Simulation summary

Crystal	Space group	System	Theory	Remark	Result
ordered Hf0.5Zr0.5O2	Pc	(V_O + H_i) complex, on the O site with 2 Hf + 2 Zr neighbours at a mean 2.19 Å, net spin 0 μB at charge -1 and 1 μB at charge -2, in a metastable form at charge -2	r2SCAN meta-GGA	one charge would lose its carrier to a band; such values missed their lab check	E(q = -1, R_eq of q = -2) − E(q = -1, R_eq of q = -1) 0.72 eV; Huang-Rhys parameter for charge state -1, from the relaxed geometry of charge state -2 20; effective phonon energy at charge -1, -1/-2 configuration coordinate 27 meV; effective phonon energy at charge -2, -1/-2 configuration coordinate 22 meV
amorphous SiO2 on amorphous InGaZnO4 (model 2)	-	O atom (bonded to 1 H at 0.97 Å, 1 Zn at 1.94 Å and 1 In at 2.15 Å; bonded to the added H; 1.8 Å into the amorphous InGaZnO4 from the interface) at Cu on Ga's site with added H (charge -1; 3.7 Å into the amorphous InGaZnO4 from the interface) in a stack	HSE06 ΔSCF	atoms' shifts narrowly missed their lab check; one small model of the interface; includes a wider rearrangement of the stack; a lower structure may be missing	O 1s binding energy shift with respect to the same atom without the defect 1.39 eV
C-doped InN (P63mc, 1.39% of In sites substituted, 4.5×10²⁰ cm⁻³)	-	periodic array of neutral dopants, at the undoped r2SCAN lattice, site symmetry m, no spin-orbit coupling	TASK on r²SCAN geometries	not checked against measurements	Fermi level relative to the conduction band minimum of the undoped host at the same electron concentration with a jellium background 1.181 eV
indium gallium oxide (amorphous, 2 In per 1 Ga)	-	In atom (bonded to 6 O; 3.84 Å from the defect) at an O vacancy holding two H (charge +2; as one H on metal and a hydroxyl; the missing O was bonded to 4 In; nearest metals In at 2.1 Å, In at 2.2 Å, In at 2.5 Å, In at 2.6 Å and Ga at 3.6 Å)	LAK on r²SCAN geometries	such values missed their lab check, which had only other elements; a learned potential made the glass	C_Q(¹¹⁵In) -109 MHz
amorphous GeSe2	-	reaction Se-Se + CH3OH → Se-OCH3 + H-Se of one molecule with one Se-Se bond, at one 2.35 Å bond picked as typical, with the attacked Se bonded to 1 Se and 1 Ge, and the leaving Se to 1 Se and 1 Ge at an angle of 97° to the bond	r²SCAN+rVV10	a learned potential made the glass	calculated zone-centre energy gap of the cell prior to the molecule's arrival 1.01 eV; calculated Γ-point electronic gap of the cell in the initial state (molecule in place, not yet reacted) 1.01 eV; calculated E_g (Γ point, TS) 1.04 eV; calculated product-state energy gap of the cell at the Gamma point 1.01 eV
anti-aligned bilayer PtS2 under interlayer sliding (initial stacking AbC AcB, final stacking AbC BaC)	-	under a vertical pressure of 1 GPa, sites lettered from the bottom, anions in capitals	rev-vdW-DF2	not checked against measurements; this method probably binds layers somewhat too strongly	sliding energy barrier 34.49 meV per unit cell; sliding energy barrier per unit area 3.166 meV/Å²
adatom-reconstructed clean Ge(111)-2×2	-	reaction SnCl4(g) → SnCl3* + Cl* (dissociative adsorption; SnCl3 goes to the Ge rest atom and Cl to the Ge adatom) at an adatom and the nearest rest atom (bare Ge and bare Ge), 1.66 nm² cell	transition-state theory on HSE06-D3(BJ)//r²SCAN+rVV10	r2SCAN+rVV10 missed its lab check on barriers	base-10 logarithm of the rate constant (s⁻¹) at 300 °C, with the adsorbed state as the initial state 11.7; base-10 logarithm of the rate constant (s⁻¹) at 400 °C, with the adsorbed state as the initial state 11.8; base-10 logarithm of the rate constant (s⁻¹) at 500 °C, with the adsorbed state as the initial state 11.8
Ir–ring bond cleavage in Ir(cyclo[CCHCHCHCH])(CO)2* on Ir(100) to give adsorbed Ir(CO)2 and adsorbed cyclo[CCHCHCHCH]	-	-	rev-vdW-DF2	-	r(Ir···C) of the scissile bond in the transition structure 2.88 Å; magnitude of the TS imaginary frequency with the slab atoms held fixed 58 cm⁻¹; Q_ads^TS (Bader, net) -0.36 e; zero-point energy contribution to the forward activation barrier -0.03 eV